{"compound": "N4 Zr3", "space_group": "Pnma, #62", "system": "Li_i", "method": "DFT-r2SCAN", "ΔV_rel(Li_i) [Å3]": 5.1, "change in total cell magnetisation on addition of one lithium atom [μ_B]": 0.00}